Pd₃In in P6₃/mmc, No. 194
functional: rVV10
computed band gap Eg: 0.0 eV

Sr₃Ta₂O₈ in R3̄m, No. 166
functional: AM05
heat of formation: -3.1 eV/atom

(0001)-oriented hcp hafnium surface in P6₃/mmc, No. 194, 7.5 Å film
functional: LDA
E_surf: 2.0 J/m2

MgLa2YO in P4/mmm, neutral Y-on-Mg antisite, 40-atom cell, from the pure elements
functional: TM
remark: doubtful: it includes the strain energy of another functional's geometry
energy of formation: 0.4 eV

Bi2Si3O9 in P63/m, Au substituting for Si, 1 in 6
functional: HSE06
computed largest gap near EF: 2.289 eV
computed energy separation between the highest filled and lowest empty states: 1.465 eV
total magnetic moment per cell: 1 μB
largest local magnetic moment (spin contribution): 0.313 μB

In3AlP3Sb in Pm, neutral Sb interstitial, 32-atom cell
functional: HSE06
remark: doubtful: a hybrid seldom loses a moment, so this one has probably kept a false state from its start
computed largest gap near EF: 0.539 eV
computed energy separation between the highest filled and lowest empty states: 0.000 eV
total magnetic moment per cell: 0.000 μB
largest local magnetic moment (spin contribution): 0.000 μB

ZrNb₅Au₂ in P4̄m2, No. 115
functional: optB88-vdW
remark: doubtful: it includes the strain energy of another functional's geometry
heat of formation: -0.1 eV/atom

(101)-oriented Pt₃Ag₂ surface in I4/mmm, No. 139, 8.3 Å film
functional: PBEsol
electron work function: 5.0 eV

Sr₆SnGeO₂ in Imm2, No. 44
functional: B1WC
atomic volume: 26 Å3/atom

IrAsTe in Pmn2₁, No. 31, neutral arsenic vacancy, 24-atom cell
functional: vdW-DF-cx
remark: doubtful
total magnetic moment per cell: 0.115 μB
largest local magnetic moment (spin contribution): 0.025 μB

Zr₄Co₇Ge₆ in Im3̄m, No. 229, strontium incorporated on the zirconium sublattice, 1 in 8
functional: HSE06
remark: doubtful: the average over energy may be far from the value at the Fermi level itself, and can even change the other way
D(E) averaged from about 0.4 eV below to about 0.4 eV above EF: 0.148 states/eV per atom

HfTa₃Nb₂N₆ in P3m1, No. 156, neutral niobium vacancy (site 1 of 2), 48-atom cell
functional: r2SCAN
D(E) averaged from about 0.4 eV below to about 0.4 eV above EF: 0.265 states/eV per atom

TiNb₇ in I4/mmm, No. 139, tin incorporated on the niobium sublattice (site 2 of 3), 1 in 28
functional: HISS
D(E) averaged from about 0.4 eV below to about 0.4 eV above EF: 0.989 states/eV per atom

anti-CdI2-type dititanium oxide, hydrogen incorporated on the oxygen sublattice, 1 in 9
functional: r2SCAN
substitution energy E_sub: 5.2 eV

K₂PdF₄ (potassium tetrafluoropalladate(II)) in P4/mmm, No. 123, neutral potassium vacancy, 28-atom cell
functional: HSE06
remark: doubtful: a hybrid seldom loses a moment, so this one has probably kept a false state from its start
computed largest gap near EF: 3.577 eV
computed energy separation between the highest filled and lowest empty states: 0.000 eV
total magnetic moment per cell: 0.000 μB
largest local magnetic moment (spin contribution): 0.000 μB

Cs₂RbTiF₆ in I4/m, No. 87, sulfur incorporated on the fluorine sublattice (6-fold site), 1 in 18
functional: r2SCAN
cell parameter a: 6.578 Å
unit-cell edge length c: 9.705 Å
average nearest-neighbor distance at the doped site: 2.261 Å
relative variation of the volume per atom: 4.956 %

AlGaO₃ in P6₁, No. 169
functional: PBEsol
median energy of optical transitions: 10.55 eV

Ba₂SrAu₃Zn₆Ga₃ in Fmm2, No. 42
functional: r²SCAN+D4
D(E) averaged from about 0.4 eV below to about 0.4 eV above EF: 0.450 states/eV per atom

Pb₂Sn₈Se₅Te₅ in P1, No. 1, neutral tin-on-lead antisite (next to 6 Se), 40-atom cell
functional: HSE06
computed largest gap near EF: 0.309 eV
computed energy separation between the highest filled and lowest empty states: 0.309 eV

A15 V₃Au, bismuth incorporated on the vanadium sublattice, 1 in 24
functional: r²SCAN+D3(BJ)
D(E) averaged from about 0.4 eV below to about 0.4 eV above EF: 1.211 states/eV per atom

(100)-oriented Ti₄Nb₂CN₅ surface in C2/m, No. 12, 13.6 Å film
functional: r²SCAN+D3(BJ)
remark: doubtful: it includes the strain energy of another functional's geometry
E_surf: 3.2 J/m2

Ge₉C in R3m, No. 160, silicon incorporated on the germanium sublattice (site 8 of 9), 1 in 36
functional: r2SCAN
D(E) averaged from about 0.4 eV below to about 0.4 eV above EF: 0.069 states/eV per atom

Hf₂NbTi₂C₅ in R3̄m, No. 166, vanadium incorporated on the titanium sublattice, 1 in 8
functional: r2SCAN
substitution energy E_sub: 1.3 eV

KGa in Pnma, No. 62, neutral helium interstitial defect, 32-atom cell
functional: PBEsol
D(E) averaged from about 0.4 eV below to about 0.4 eV above EF: 0.333 states/eV per atom

CoRu₃Cu₂Al₆ in I4mm, No. 107
functional: PET-OMat-S (machine-learned potential)
B0: 162 GPa

(100)-oriented SrMgAg surface in P4/nmm, No. 129, 6.8 Å film
functional: r2SCAN
D(E) averaged from about 0.2 eV below to about 0.2 eV above EF: 0.651 states/eV per atom

Co₂CuSi₂ in P4/mbm, No. 127, iron incorporated on the cobalt sublattice, 1 in 12
functional: r2SCAN
substitution energy E_sub: 0.6 eV

Ti₃RuZn₂, (101) slab, about 9 Å thick ({310} on the underlying cubic axes)
functional: r2SCAN
D(E) averaged from about 0.2 eV below to about 0.2 eV above EF: 0.800 states/eV per atom

(101̄0)-oriented PdNiSn₂ surface in P3̄m1, No. 164, 6.9 Å film
functional: BEEF-vdW
remark: doubtful
D(E) averaged from about 0.2 eV below to about 0.2 eV above EF: 0.525 states/eV per atom

CdGaNO in Pca21
functional: PBEsol
computed band gap Eg: 0.5 eV

MgYAu₂ in P6₃/mmc, No. 194, manganese incorporated on the magnesium sublattice, 1 in 8
functional: PBEsol
substitution energy E_sub: 1.4 eV

Ra2GeO4 in I4/mmm
functional: HSE06
atomic volume: 16 Å3/atom